Computed values

Calculations on La₄RuCu intermetallic [Cmmm] with PBEsol (remark: without LO-TO splitting) yield a highest Γ-point phonon frequency of 144 cm^-1. Calculations on Li₂SiSSe₂ [Imm2] with HSE06 (remark: without LO-TO splitting) yield a highest Γ-point phonon frequency of 498 cm^-1. Calculations on In₂Bi₂Se₅ (indium bismuth selenide) [P3̄m1] with LDA (remark: without LO-TO splitting) yield a highest Γ-point phonon frequency of 169 cm^-1. With r2SCAN, we obtain for NaAgCdSiTe₄ [I4̄] (remark: without LO-TO splitting) a highest Γ-point phonon frequency of 348 cm^-1. With PBEsol, we obtain for MgZn2CdTe4 [Pm] (remark: without LO-TO splitting) a highest Γ-point phonon frequency of 259 cm^-1. Calculations on BaTaRuAs2 [I-4m2] with PBEsol (remark: without LO-TO splitting) yield a highest Γ-point phonon frequency of 258 cm^-1. With PBEsol, we obtain for Au₂Al intermetallic [Fm3̄m] (remark: without LO-TO splitting) a highest Γ-point phonon frequency of 282 cm^-1. With r2SCAN, we obtain for Ni₅Al₃ intermetallic [Cmmm] ((100) in-plane biaxial strain of -1%) (remark: without LO-TO splitting) a highest Γ-point phonon frequency of 411 cm^-1. With HSE06, we obtain for MgZn3S4 [P3m1] (remark: without LO-TO splitting) a highest Γ-point phonon frequency of 389 cm^-1. With PET-OMat-S (machine-learned potential), we obtain for Zr₂Pt₂SnSi (zirconium platinum tin silicide) [R3m] (remark: without LO-TO splitting) a highest Γ-point phonon frequency of 275 cm^-1. With PET-OMat-S+D3(BJ) (machine-learned potential), we obtain for BeZn₃S₄ (beryllium zinc sulfide) [I4̄2m] (remark: without LO-TO splitting) a highest Γ-point phonon frequency of 538 cm^-1. With SevenNet-0 (machine-learned potential), we obtain for TiIrBi intermetallic [F4̄3m] (external pressure of 2 GPa) (remark: without LO-TO splitting) a highest Γ-point phonon frequency of 170 cm^-1. With PBEsol, we obtain for SiPtO₄ [I4₁md] (remark: without LO-TO splitting) a highest Γ-point phonon frequency of 893 cm^-1. With r2SCAN, we obtain for Cs₂CaCd₂Se₄ (cesium calcium cadmium selenide) [C2/m] (-3% biaxial strain in (010), no Poisson relaxation) (remark: without LO-TO splitting) a highest Γ-point phonon frequency of 221 cm^-1. With rVV10, we obtain for CoSn₂I₆ (cobalt tin iodide) [C2/m] (in the CoPb₂I₆ lattice) (remark: without LO-TO splitting) a highest Γ-point phonon frequency of 145 cm^-1. With HSE06, we obtain for HfV₂SiC₄ [P3m1] (remark: without LO-TO splitting) a highest Γ-point phonon frequency of 727 cm^-1. Calculations on ZnBeSe2 [I-42d] (+1.5% shear strain between [110] and [001]) with PBEsol (remark: without LO-TO splitting) yield a highest Γ-point phonon frequency of 523 cm^-1. Calculations on Fr₂Ga₂Sb₂O [C2/m] with HSE06 (remark: without LO-TO splitting) yield a highest Γ-point phonon frequency of 648 cm^-1. With SevenNet-0 (machine-learned potential), we obtain for La₂AuZnSi₂ (lanthanum gold zinc silicide) [P6̄m2] (remark: without LO-TO splitting) a highest Γ-point phonon frequency of 277 cm^-1. With r2SCAN, we obtain for CsLiHgF6 [P312] (remark: without LO-TO splitting) a highest Γ-point phonon frequency of 462 cm^-1. Calculations on TaW₅ intermetallic [Cmmm] (external pressure of 3 GPa) with HSE06 (remark: without LO-TO splitting) yield a highest Γ-point phonon frequency of 233 cm^-1. With r2SCAN, we obtain for Cu2NiCo [P4/mmm] (remark: without LO-TO splitting) a highest Γ-point phonon frequency of 276 cm^-1. With HSE06, we obtain for BaPd₃Ga₂ intermetallic [P6/mmm] (remark: without LO-TO splitting) a highest Γ-point phonon frequency of 216 cm^-1. Calculations on Ba₂SrCaSb₂ (barium strontium calcium antimonide) [P4̄m2] with PET-MAD-S 1.6 (machine-learned potential) (remark: without LO-TO splitting) yield a highest Γ-point phonon frequency of 171 cm^-1.